FeN (space group No. 139); r2SCAN; density of states within about 0.4 eV of the Fermi energy 0.779 states/eV per atom; maximum local spin moment 3.261 μ_B
NiMoF6 (space group No. 148); MACE-MPA-0 (machine-learned potential); atomic volume 14.3 Å³ per atom
Cd4ScAlO7 (space group No. 194), keeping the Zn4ScAlO7 lattice; r2SCAN; computed smallest direct gap 1.134 eV
Mg2Cu2Si3 (space group C2/m); r2SCAN; theoretical density 4.091 g/cm3; mean nearest-neighbor separation 2.480 Å; length of lattice vector a 9.655 Å; unit cell dimension b 3.899 Å; cell length c 6.374 Å; conventional-cell β 118.4 °
Mn2CN2O2 (space group No. 12); r2SCAN+rVV10; computed Eg 0.00 eV
ScZrSnN (space group No. 187); TM; computed Eg 0.00 eV
Ba2Al2P2O (space group I4/mmm); BLYP; computed Eg 0.00 eV
MgPt4PdSb (space group No. 123); optB86b-vdW; atomic volume 17.0 Å³ per atom